Computed values

## KCa₂YBr₈ (space group No. 10)
r²SCAN with spin–orbit coupling results
valence-band spin splitting: 0.00 meV
linear-in-k valence-band spin-splitting parameter: 0.00 eV Å
conduction band spin-splitting energy: 0.00 meV
spin-splitting coefficient α for conduction electrons: 0.00 eV Å

## HgGaSCl (space group No. 156)
r²SCAN+rVV10 results
magnitude of the S quadrupole coupling constant: 12.1 MHz
position of the highest-frequency peak in the sulfur NQR spectrum: 6.05 MHz
Vzz at the Cl nucleus: 21.5 ×10²¹ V/m²
Cl-site field-gradient asymmetry parameter: 0.00
magnitude of the Cl quadrupole coupling constant: 42.4 MHz
position of the highest-frequency peak in the chlorine NQR spectrum: 21.2 MHz

## Ba₃Ta₂VO₉ (space group No. 164)
r²SCAN+U results
pressure coefficient of the band gap dE_g/dP: -39.0 meV/GPa
computed volumetric deformation potential of the energy gap: 5.82 eV
computed aV (lowest direct gap): 5.15 eV
volume scaling exponent of the magnetic moment: 0.33
bulk modulus B: 149 GPa

## HfNbSn (space group No. 129)
r²SCAN results
avg. Im ε_inter for λ from 800 to 2500 nm: 33